First-principles data

formula & space group & system & method & remark & result \\
\hline
HfS3 & P21/m & S vacancy, site 2e at 0.62 0.25 0.83, in the growth that favours it most & r2SCAN+rVV10 with HSE06 band edges & - & formation energy with Fermi level at valence band top (charge 0) 0.25 eV \\
MnFeGa & I4mm & (101) surface, ending in Fe over Ga and, on the other side, ending in Mn over Ga & r2SCAN meta-GGA & - & mean surface energy 1.64 J/m²; mean tensile surface stress averaged over directions 0.6 N/m \\
β-antimony(III,V) oxide & - & S-on-O substitution, 8f (0.19, 0.45, 0.68) & r2SCAN with HSE06 band edges & - & unpaired electrons (charge +4) 0.00; unpaired electrons (charge +3) 1; unpaired electrons (charge +2) 2; unpaired electrons (charge +1) 1; unpaired electrons (charge 0) 0.00; unpaired electrons (charge -2) 0.00 \\
Hf2ZrC3 & P-3m1 & (0001) surface, ending in half a plane of Zr over C & r2SCAN meta-GGA & - & outer atoms move out from slab middle (Zr) -0.26 Å \\
C$_8$H$_8$Cu$_2$N$_8$ & P2$_1$/c & (0 1 1) slab, terminated by N over N$_2$H, from the bulk band edges & r2SCAN+rVV10 & - & ionization potential 5.74 eV \\
danburite (CaSi$_2$B$_2$O$_8$) & - & (0 0 1) slab, terminated by Si$_2$O$_2$ over O, from the bulk band edges & r2SCAN meta-GGA & - & electron affinity 1.40 eV \\
ordered In$_{0.5}$Al$_{0.5}$P & P$\bar{4}$m2 & (0 0 1) slab, terminated by a half layer of In over P, from the bulk band edges & r2SCAN meta-GGA & - & ionization potential 4.98 eV \\
Ag$_{1.5}$Cu$_{1.5}$PS$_4$ & Pmn2$_1$ & random solid solution & r2SCAN meta-GGA & - & volume 19.2 Å³/atom \\
ordered Hg$_{0.25}$Cd$_{0.75}$S & P$\bar{4}$3m & N-on-S substitution & r2SCAN+rVV10 with HSE06 band edges & further charges may be stable & unpaired electrons (charge +3) 2; unpaired electrons (charge +2) 1; unpaired electrons (charge -1) 0.00 \\
KLi2BO3 & Pnma & (100) surface, ending in K over O, from the bulk band edges & HSE06 hybrid DFT & - & electron affinity -0.38 eV \\
zinc-blende SiGe & F-43m & Ge vacancy, an ordered alloy & HSE06 hybrid DFT & v_Ge(0) can rearrange into a lower defect & net spin moment (charge 0) 0 μB \\
zinc(II) oxide & - & complex of a S-on-O substitution and a Na-on-Zn substitution & HSE06 hybrid DFT & Na_Zn–S_O(+5) can rearrange into a lower defect; the host may rearrange around Na_Zn–S_O(+5); Na_Zn–S_O(+5) may not be converged & net spin moment (charge +5) 0 μB \\
stannite copper iron tin sulfide & - & (0 0 1) slab, terminated by a half layer of Cu over 2 S, from the bulk band edges & r2SCAN meta-GGA & - & electron affinity 4.37 eV \\
YInTeS & R3m & - & r2SCAN+rVV10 & - & layer step in vacuum level 1.39 eV; layer thickness between outermost nuclei 5.14 Å; layer strain when freed -0.3 %; layer spacing in the crystal 7.81 Å; shortest contact between layers 3.52 Å \\
calcium zirconium oxide & R3c & (Ca_Zr + Zr_Ca) defect complex, charge: 0 & r2SCAN meta-GGA & - & energy to exchange two nearby atoms 1.63 eV \\
D022 TiAl3 & I4/mmm & dilute Sn solute & r2SCAN meta-GGA & it replaces Al; with a chemical potential of -0.31 eV for the replaced atom & heat of solution from its element 0.19 eV \\
(Bi$_x$Cr$_{1-x}$)$_2$Te$_3$ (x = 0.625) & R$\bar{3}$m & random solid solution & r2SCAN+rVV10 & - & volume 31.7 Å³/atom \\
calcium metagermanate & P$\bar{1}$ & Cl-on-O substitution, Wyck. 2i, x/a = 0.09, y/b = 0.1, z/c = 0.1 & r2SCAN with HSE06 band edges & - & emission width at 300 K (hole capture at charge -1) 0.71 eV \\
Cu$_3$Cr$_4$(PO$_4$)$_6$ & P$\bar{1}$ & (0 0 1) slab, terminated by a half layer of O over Cr & r2SCAN+U & - & mean surface energy 0.69 J/m²; mean tensile surface stress averaged over directions 0.7 N/m \\
BaPdTe & P63/mmc & (0001) surface, ending in half a plane of Ba over PdTe & r2SCAN+rVV10 & The ionisation energy lies outside the usual range, so it may be wrong & outer atoms move out from slab middle (Ba) -0.36 Å \\
Y$_3$Sc$_3$NiTe$_2$ & P$\bar{6}$2m & (10$\bar{1}$0) slab, terminated by Y over Te & r2SCAN meta-GGA & - & surface energy 0.81 J/m2 \\
Y$_3$ZnAl$_2$ & P4/mmm & (1 0 0) slab, terminated by 3 Y over ZnAl$_2$ & r2SCAN meta-GGA & - & work function 3.21 eV \\
ordered In$_{0.125}$Ga$_{0.875}$Sb & F$\bar{4}$3m & (1 1 0) slab, terminated by Ga$_4$Sb$_4$ over InGa$_3$Sb$_4$, from the bulk band edges & HSE06 hybrid DFT & - & electron affinity 4.18 eV \\
AgGaSiS$_4$ & I$\bar{4}$ & P-on-Si substitution & r2SCAN with HSE06 band edges & further charges may be stable & emission width at 300 K (hole capture at charge -1) 0.47 eV \\